## the reaction HCOOH* → HCO* + OH* on Rh(111) precovered with 1.9 (Cp) per nm², 1.57 nm² cell
r²SCAN+rVV10//rev-vdW-DF2 results
remark: the same calculation in rev-vdW-DF2 missed its lab check on clean surfaces' barriers; an adsorbed state may be short-lived; the slab's lower magnetic state isn't used
reaction barrier measured from the adsorbed reactant: 0.21 eV

## amorphous Ga-Zn oxide (Ga:Zn = 5:1), O atom (neighbours Ga at 1.83 Å (which has 4 O), Ga at 1.94 Å (4 O), Ga at 2.09 Å (5 O); 3.92 Å from the defect) at an O vacancy (charge +1; the missing O was bonded to 4 Ga; nearest metals Ga at 1.8 Å, Ga at 2.0 Å, Ga at 2.2 Å, Ga at 2.4 Å and Ga at 3.0 Å)
DFT-r2SCAN results
remark: a learned potential made the glass; this form is never the stable one in HSE06
s-projected atomic spin population (PAW sphere): 0.012 electrons
p-orbital spin population in the atom's PAW sphere: 0.047 electrons

## F on O's site in amorphous Ga-Zn oxide (Ga:Zn = 1:1), at an O site originally bonded to Ga at 1.84 Å, Ga at 1.89 Å, Zn at 1.91 Å
DFT-r2SCAN results
remark: a learned potential made the glass; not checked against measurements; one site in one model; includes a lasting rearrangement of the glass
Fermi level, counted upwards from the conduction band minimum, at which the ion takes two electrons and parts into a neutral O vacancy and a distant ion (charge +1): 0.27 eV

## surface reaction SiHN(CH2CH(CH3)(O))(CH3)2(ads) → dmap(ads) + SiH(ads) on Ni(111), dmap: 1-dimethylamino-2-propoxide
harmonic transition-state theory on r²SCAN+rVV10//rev-vdW-DF2 results
remark: the same calculation in rev-vdW-DF2 missed its lab check on barriers
decadic logarithm of the forward rate coefficient in s⁻¹ at 200 °C: 10.6
decadic logarithm of the forward rate coefficient in s⁻¹ at 300 °C: 11.1
decadic logarithm of the forward rate coefficient in s⁻¹ at 400 °C: 11.4
log10 of the reverse reaction rate per site in s⁻¹ at unit coverages and 300 °C: 6.5

## amorphous SiO2 surface carrying 4.1 × 10¹⁴ OH/cm², band of the antisymmetric C-H stretch of CH3 bonded to N (the highest in wavenumber of 3 such; one mode per cell) at the reacting site before the step O-H* + (O)2Hf(NEtMe)2* → (O)3Hf(NEtMe)* + HNEtMe (earlier: Hf(NEtMe)4 binds at O-H and loses NEtMe as HNEtMe, then the grafted group loses NEtMe as HNEtMe to another O-H), 1.5 nm² cell
r²SCAN+rVV10 results
remark: not checked against measurements; one small patch, and a learned potential made the glass
IR intensity per cell with the field normal to the surface: 3.2 km/mol

## reaction HfCl4* + SiH3* → HfCl3* + SiH3Cl* on Si-terminated HfSi(210) (axes b < c < a)
optB88-vdW//rev-vdW-DF2 results
remark: the same calculation in rev-vdW-DF2 missed its lab check
Ea relative to separately adsorbed reactants: 0.82 eV

## gas-phase dissociation PCl2(OSiMe3) → PCl2 + OSiMe3
CCSD(T)//ωB97X-D3(BJ) results
remark: not checked against measurements
bond cleavage energy at 0 K: 4.49 eV

## amorphous Ga-Zn oxide (Ga:Zn = 1:2), metal with a share of the trapped electrons at an O vacancy holding one H (charge -1; with two electrons trapped on metals)
HSE06 ΔSCF on r²SCAN geometries results
remark: not checked against measurements; a learned potential made the glass; without the cell's charged background, about 0.2 eV higher per unit of positive charge; some sites may ionize in a larger cell; some sites include a lasting rearrangement of the glass; most sites are probably less stable than at charge +1
average Ga 2p binding energy shift for 18 sites occupied by Ga, with respect to the Ga average in the defect-free film: -0.60 eV
Ga 2p binding energy minus its mean value in the defect-free film (minimum over 18 Ga sites): -1.21 eV
maximum ΔEB(Ga 2p) over 18 Ga-occupied sites, referenced to the mean for Ga in the defect-free film: 0.09 eV
average Zn 2p binding energy shift for 25 sites occupied by Zn, with respect to the Zn average in the defect-free film: -0.16 eV
Zn 2p binding energy minus its mean value in the defect-free film (minimum over 25 Zn sites): -0.71 eV
maximum ΔEB(Zn 2p) over 25 Zn-occupied sites, referenced to the mean for Zn in the defect-free film: 0.46 eV

## substrate-free HfO2 film 8 cation layers thick, cut parallel to the (100) plane of the tetragonal P42/nmc crystal, indexed on a 3.6 × 3.6 × 5.2 Å cell, with 1 × (O replaced by NH) on each face per 37 Å² cell
r²SCAN+rVV10 results
remark: the same calculation in HSE06 missed its lab check; it may have no barrier to the lower form; sensitive to the arrangement of H; only metastable; the k-mesh can miss a band edge
E_vac − E_VBM(bulk) averaged over both surfaces: 6.53 eV

## wurtzite ZnS alloyed with Ca at 4.17% of the cation sites, stress-free, one quasi-random Zn46Ca2S48 cell, single domain
DFT-r2SCAN results
remark: not checked against measurements
piezoelectric charge coefficient (d33): 3.4 pm/V
piezoelectric charge coefficient (d31): -1.9 pm/V
piezoelectric charge coefficient (d15): -4.5 pm/V
film piezoelectric modulus d33,f under substrate clamping, along c: 2.05 pm/V

## Mg at the Σ3 (111)[1-10] symmetric tilt grain boundary (coherent twin) in fcc Cu, substituting for Cu, 6.02 solute atoms per nm²
PBEsol + Landauer transport results
remark: the same calculation in r2SCAN missed its lab check on pure metals' clean boundaries; the solute hardly binds there; the solute's site lies off the boundary plane; may not be converged
excess specific resistance relative to the clean boundary: 0.0455 fΩ m²
areal resistance: 0.0722 fΩ m²
mean electron reflectance: 7.45 %
ballistic Landauer conductance per unit area: 1.032 ×10¹⁵ S/m²

## 4H-SiC (space group P63mc), Ag on Si's site, 4H polytype, hexagonal (h) Si site, charge -1, 2 unpaired electrons, no free-carrier scattering, 1e20 defects/cm³
PBEsol (partly with r²SCAN force constants) + T-matrix and Boltzmann transport results
remark: the same calculation in r2SCAN missed its lab check on dopants that give free carriers; the defect's scattering is probably a little low; leaves out scattering by the defect's spin or reorientation; may not be converged in the phonon mesh; rough, as its electronic state depends on the k-points; the force constants are rough; sensitive to a small gap between the defect's levels
in-plane (⊥ c) lattice thermal conductivity at 300 K: 115 W/(m K)
lattice contribution to the thermal conductivity in the c direction at 300 K: 106 W/(m K)